MgO, pair made of a Ga dopant on a Mg site and H in an interstitial position, charge +1, spin 1/2, about C4v symmetry, nucleus: Mg with 6 O at 2.04 to 2.20 Å and 1 H at 2.28 Å, 2.28 Å from the atom with the most spin, mean of 4 alike
functional: DD-PBE0 on HSE06 geometries
remark: this charge is never the stable one; the isotropic part lacks core polarization
isotropic HFCC of magnesium-25: 0.59 MHz
b(²⁵Mg) = (A∥ − a)/2: -0.15 MHz

C [Fd-3m], Mg on C's site next to O on C's site, charge +1, spin 3/2, about Cs symmetry, nucleus: Mg with 1 O at 1.72 Å and 10 C at 1.87 to 2.58 Å, part of the defect, 2.35 Å from the atom with the most spin
functional: r2SCAN on HSE06 geometries
remark: the ground state is unsure; the isotropic part lacks core polarization
isotropic HFCC of magnesium-25: 4.75 MHz
b(²⁵Mg) = (A∥ − a)/2: 1.46 MHz

c-In2O3, pair made of a Mg dopant on an In site and a Zr dopant on an In site, charge +1, spin 1/2, on the In site with 6 O at a mean 2.18 Å and the In site with 6 O at a mean 2.19 Å, about C1 symmetry, nucleus: Mg with 6 O at 2.12 to 2.20 Å, part of the defect, 2.19 Å from the atom with the most spin
functional: DD-PBE0 on HSE06 geometries
remark: the isotropic part lacks core polarization
isotropic HFCC of magnesium-25: 1.98 MHz
b(²⁵Mg) = (A∥ − a)/2: -0.22 MHz